First-principles data

[BEEF-vdW] Sr-La-Cu compound SrLa₂Cu₆ (P6/mmm), (10-10) slab, 6.4 Å thick film: DOS within ~0.2 eV of EF = 0.865 states/eV per atom
[optB86b-vdW] niobium palladium silicide (NbPdSi) (Pnma): DOS within ~0.4 eV of EF = 0.570 states/eV per atom
[HSE] NaZnAsO₄ (sodium zinc arsenate) (I-4), (100) slab, 12.8 Å thick film: IP = 8.12 eV
[HSE] Ag₂ZnSnS₄ (AZTS) (I-42m), tellurium dopant on a sulfur site, 1/16 substitution: theoretical maximum bandgap in the neighbourhood of the Fermi energy = 0.983 eV, theoretical energy gap between occupied and unoccupied states = 0.983 eV
[r²SCAN] barium zirconium chromium oxide (Ba₃ZrCr₂O₉) (P-3m1), neutral lithium interstitial defect, 30-atom supercell, referenced to the pure elements: formation enthalpy = -0.83 eV
[DFT-LDA] scandium zinc aluminum germanide (Sc₃ZnAl₃Ge₂) (P-62m), (10-10) slab, 5.9 Å thick film: theoretical energy band gap = 0.00 eV
[rVV10] BaRh2F12 (P-1), neutral F vacancy (site 5 of 6), 30-atom cell, from the pure elements: formation enthalpy = 2.73 eV
[HSE] ZnSnO₃ (zinc tin trioxide) (Pnc2): formation energy per atom = -1.52 eV per atom
[r²SCAN+rVV10] rubidium cobalt selenide (Rb₂CoSe₂) (Ibam) (remark: not the ground state): theoretical maximum bandgap in the neighbourhood of the Fermi energy = 0.959 eV, theoretical energy gap between occupied and unoccupied states = 0.959 eV
[r²SCAN+D3(BJ)-ATM] strontium indium gallium oxide (Sr₂In₃GaO₈) (R-3m): max. Γ phonon freq. (computed cell) = 626.5 cm^-1, SrIn₂O₄–SrGa₂O₄ mixing energy (Fd-3m endmembers as reference) = 6.740 meV/atom
[GGA-PBEsol] Au12InSi (R-3): DOS within ~0.4 eV of EF = 0.277 states/eV per atom, Au₆Si–Au₆In mixing energy (R-3 endmembers as reference) = -17.48 meV/atom
[r²SCAN] Fe2O3 (R-3c), Co substituting for Fe, 1 in 16 (remark: doubtful: the cells may be in different spin or electronic states, so their differences needn't come from the stated change): ΔE_sub = -3.47 eV
[r²SCAN+rVV10] V2MoFe (Fm-3m): DOS within ~0.4 eV of EF = 0.556 states/eV per atom
[r²SCAN] keithconnite (Pd₂₀Te₇), iron dopant on a palladium site (site 1 of 4), 1/20 substitution: DOS within ~0.4 eV of EF = 0.442 states/eV per atom, DOS spin polarization near EF = -7.33 %, net spin magnetisation per cell = 3.41 Bohr magnetons, largest local spin magnetic moment μ_spin = 3.213 Bohr magnetons
[GGA-PBEsol] BaSi₄O₉ (P-6c2), copper dopant on a silicon site (6-fold site), 1/8 substitution: theoretical maximum bandgap in the neighbourhood of the Fermi energy = 3.848 eV, theoretical energy gap between occupied and unoccupied states = 0.000 eV
[r²SCAN+D3(BJ)+SOC] ordered Cd₀.₇₅Zn₀.₂₅S (P-4m2), indium dopant on a cadmium site (site 2 of 2), 1/12 substitution: ΔE_sub = 1.06 eV
[TASK] Ba-Au-In-Sn compound BaAu₂InSn (P4/nmm), (110) slab, 9.8 Å thick film (remark: doubtful): electron work function = 3.27 eV
[r²SCAN] BaSr3Cu2 (C2/m), (110) surface, 12.5 Å film: specific surface energy = 0.55 J m-2
[r²SCAN] francium rubidium manganese fluoride (FrRbMnF₅) (Pmmm), germanium dopant on a manganese site, 1/4 substitution (remark: doubtful: the cell isn't fully relaxed): ΔE_sub = 1.52 eV
[r²SCAN] Rb₂SiS₃ (C2/m), boron dopant on a silicon site, 1/6 substitution: net spin magnetisation per cell = 1 Bohr magnetons, largest local spin magnetic moment μ_spin = 0.254 Bohr magnetons
[r²SCAN] Y-Rh-Pd-In compound Y₂Rh₃PdIn₂ (P3m1), neutral indium-on-yttrium antisite (next to 6 In, 3 Pd and 5 Rh), 32-atom supercell, referenced to the pure elements: formation enthalpy = 1.43 eV
[BLYP] TiPt2Cu (P4/mmm): DOS within ~0.4 eV of EF = 0.483 states/eV per atom
[GGA-PBEsol] Fe-Pt-Pd-Ni compound Fe₅Pt₂Pd₂Ni (P4mm), (110) slab, 3.7 Å thick film: specific surface energy = 2.34 J m-2
[GGA-PBEsol] calcium yttrium sulfide (CaYS₂), (110) surface slab, ~11 Å slab cut parallel to {100} of the cubic parent structure, with Cd occupying the outermost Ca sites (remark: doubtful): electron work function = 3.07 eV
[GGA-PBEsol] zirconium nickel antimonide (ZrNi₂Sb) (P6₃/mmc), aluminum dopant on a nickel site, 1/16 substitution: DOS within ~0.4 eV of EF = 0.506 states/eV per atom
[r²SCAN+D3(BJ)] InSiTe₃ (P-31m), thallium dopant on a silicon site, doped with 25% thallium (remark: doubtful: the moment doesn't fit the electron count, so bands are partly filled on this k-mesh): theoretical maximum bandgap in the neighbourhood of the Fermi energy = 0.243 eV, theoretical energy gap between occupied and unoccupied states = 0.000 eV
[r²SCAN] ordered Sn₀.₁₂₅Ge₀.₇₅Si₀.₁₂₅ (I-4), boron dopant on a germanium site (site 3 of 3), 1/24 substitution: cell length a = 5.689 Å, c = 11.39 Å, average distance from the impurity site to the 4 nearest atoms = 2.135 Å, relative change in volume per atom = -3.134 %
[TASK] magnesium silver tin selenide (MgAg₂SnSe₄) (I-4), bismuth dopant on a tin site, 1/4 substitution: theoretical maximum bandgap in the neighbourhood of the Fermi energy = 1.099 eV, theoretical energy gap between occupied and unoccupied states = 0.000 eV
[DFT-LDA] Ir-Co-Ni compound IrCo₃Ni (R3m): net magnetization = 1.06 μB/atom
[HSE03] CsSbF₄ (cesium tetrafluoroantimonate) (C2), (100) slab, 15.1 Å thick film: theoretical lowest direct bandgap = 5.485 eV
[GGA-PBEsol] Pt-Cu compound Pt₇Cu (Fm-3m), iron dopant on a platinum site (next to 12 Pt), 1/28 substitution: cell length a = 7.744 Å, average distance from the impurity site to the 12 nearest atoms = 2.700 Å, relative change in volume per atom = -0.707 %
[GGA-PBEsol] Cr-Pt-Al compound CrPt₂Al (P4/mmm), neutral vacant chromium site, 32-atom supercell, referenced to the pure elements: formation enthalpy = 0.52 eV